Simulation summary

Formula, Symmetry, Theory, Energy above hull [meV/atom], Cohesive energy [eV/atom], Density [g/cm³]
C12H12F3NO3S, "P1, No. 1", r2SCAN+rVV10, 260, 4.81, 1.70